PBEsol predicts that orthorhombic FeCoPtAu<sub>5</sub> (Pmm2) has a K<sub>0</sub> of 188 GPa.
PBEsol+DMFT predicts that NbPt4Se8Te2 (P3m1) has a largest long-lived d-shell local moment in the paramagnetic state of 0.287 μ_B, a largest instantaneous d-electron local moment of 1.769 μ_B and a quasiparticle mass renormalization of 1.127.
optB88-vdW gives alpha-molybdenum diboride (+1.5% biaxial strain in the (11-20) plane) a DOS within ~0.2 eV of E<sub>F</sub> of 0.548 states/eV per atom, a Fermi velocity averaged over the Fermi surface of 5.915 10⁵ m/s, a strain energy E<sub>s</sub> of 7.452 meV per atom and a mean in-plane stress (negative in compression) of 8.673 GPa.
HSE06 gives trigonal Ga<sub>2</sub>AlNAs<sub>2</sub> (P-3m1) (on the lattice of In2AlNAs2) a DOS within ~0.2 eV of E<sub>F</sub> of 0.310 states/eV per atom.
r2SCAN gives monoclinic ordered Mg<sub>0.5</sub>Zn<sub>0.5</sub>O (C2/m) an effective mass of electrons of 0.30 mₑ.
LAK predicts that tetragonal MgAu<sub>5</sub>Sn (P4/mmm) has a DOS within ~0.2 eV of E<sub>F</sub> of 0.349 states/eV per atom.
r2SCAN predicts that orthorhombic Hf<sub>4</sub>Ti<sub>2</sub>SiGe<sub>3</sub> (Amm2) has a DOS within ~0.2 eV of E<sub>F</sub> of 0.724 states/eV per atom.
HSE06 predicts that α-PbO2-type magnesium hydride (-0.8% uniaxial strain along [010]) has a distance from hydrogen to the furthest atom in its first coordination sphere of 1.985 Å and a mean transverse normal strain of 0.170 %.